Simulation summary

Within PET-OMAD-S (machine-learned potential), tetragonal Zr₄TiIn₃ in I4/mmm, #139 is found to have an average volume per atom of 20.8 A^3/atom.
hexagonal Zr₆CuGe₂ in P-62m, #189 was studied in PET-OMat-S (machine-learned potential), where its incompressibility equals 110 GPa.
Within hybrid DFT (HSE06), silicon on the germanium site (site 1 of 2) in orthorhombic CdSnGe₂O₇ in Imma, #74 (on 1 of 8 sublattice sites) is found to have a computed largest energy gap near the Fermi level of 2.578 eV and a computed energy gap between occupied and unoccupied states of 2.578 eV.
Within PET-OMat-S+D3(BJ) (machine-learned potential), rhodium on the cobalt site in hexagonal AuCoS₂ in P6₃/mmc, #194 (on 1 of 8 sublattice sites) is found to have a substitution energy of 0.12 eV.